{"compound": "CsAu", "space_group": "Pm-3m", "method": "PBEsol", "remark": "without LO-TO splitting", "highest phonon wavenumber at q = 0 (without LO–TO splitting) [cm-1]": 60}
{"compound": "CuNiTiW", "space_group": "No. 216", "method": "EAM (force field)", "remark": "doubtful: the cell is unstable against strain in DFT", "speed of sound (longitudinal, polycrystalline) [km/s]": 5.066, "transverse elastic wave velocity in the polycrystal [km/s]": 2.539, "ΘD (elastic) [K]": 351.2}
{"compound": "sphalerite-type CdTe", "system": "under 3 GPa", "method": "PBEsol", "bulk modulus K [GPa]": 55, "experimental value": "CdTe (zincblende, F-43m) at ambient pressure: bulk modulus 42.4 GPa"}
{"compound": "BNbV", "space_group": "No. 156", "method": "PBEsol", "formation energy [eV atom⁻¹]": -0.20}